{"compound": "bare (111)-oriented iridium surface", "system": "surface Ir atom (bonded to 9 Ir, and to C of the adsorbate; 0.1 Å above the adsorbate-free surface's top heavy atom) beside the adsorbed product of the step OMe* → O* + CH3* (earlier: OMe is adsorbed alone), adsorption density 0.98 nm⁻²", "method": "RPBE ΔSCF on r2SCAN+rVV10 geometries", "remark": "the product may have lower forms", "EB(Ir 4f7/2) (EF = 0, calibrated to one experimental line) [eV]": 60.44, "EB(Ir 4f7/2) − EB(substrate Ir 4f7/2) [eV]": -0.36}